Computed values

3C-BaRuO3, external pressure of 12 GPa by PET-OMat-S (machine-learned potential) => bulk modulus K 197 GPa
Ba3O (Cmme) by PBEsol => bulk modulus K 9 GPa
tetragonal YSc2As3 (#139) by PET-OMAD-S (machine-learned potential) => bulk modulus K 86 GPa
tetragonal RbNa2VO4 (#121) by PET-MAD-S 1.6 (machine-learned potential) => bulk modulus K 47 GPa
orthorhombic Cu8FeCo (#65) by MACE-MPA-0 (machine-learned potential) => bulk modulus K 140 GPa
Al6MoO12 (R-3) by HSE06 => bulk modulus K 242 GPa
LaAu3Al2 (P6/mmm) by HSE12s => bulk modulus K 106 GPa
cubic Rh3GaC (#221) by SOGGA => bulk modulus K 258 GPa
orthorhombic Ti3VN4 (#65) by GFN1-xTB (tight binding) => bulk modulus K 226 GPa
monoclinic Cd3BiCl3 (#6) by PBEsol (remark: doubtful: the cells may differ in a second way, such as a distortion that only some of them made, so their differences needn't come from the stated change) => bulk modulus K 15 GPa
monoclinic Li3Nb2S11 (#15) by PBEsol => bulk modulus K 12 GPa
LaAu (R-3m) by PET-OMat-S (machine-learned potential) (remark: doubtful: it relaxed to a cell whose proportions differ from the given one's by over 8%) => bulk modulus K 57 GPa
monoclinic Sr2MgI6 (#12) by PET-MAD-S 1.6+D3(BJ) (machine-learned potential) => bulk modulus K 13 GPa
monoclinic CuAgBiO3 (#7) by SevenNet-0+D3(BJ) (machine-learned potential) => bulk modulus K 81 GPa
tetragonal ZnTiGa2 (#123) by PET-MAD-S 1.6 (machine-learned potential) => bulk modulus K 89 GPa
rhombohedral BaCaBiBr (#166), fixed BaCaSbBr cell by SevenNet-0 (machine-learned potential) => bulk modulus K 32 GPa
tetragonal Fe5Pt4Co (#123) by PET-OMat-S (machine-learned potential) => bulk modulus K 196 GPa
monoclinic TaMoW4 (#12) by PET-MAD-S 1.6 (machine-learned potential) => bulk modulus K 211 GPa
cubic ordered Ba0.25Ca0.75O (#221), fixed SrCa3O4 cell by PBEsol (remark: doubtful: two programs disagree under PBEsol) => bulk modulus K 148 GPa
tetragonal ordered NbW0.8Mo0.2 (#123) by HSE06 => bulk modulus K 249 GPa
rhombohedral Ca3Ni7SiGe (#166), R-3m atomic arrangement with 100% mixed pairs by PBEsol => bulk modulus K 110 GPa
tetragonal Ti4FeCo3 (#123) by SevenNet-0 (machine-learned potential) => bulk modulus K 180 GPa
tetragonal Lu2IrCo (#123) by PET-OMat-S (machine-learned potential) => bulk modulus K 122 GPa
tetragonal HfPd8 (#139) by r²SCAN => bulk modulus K 185 GPa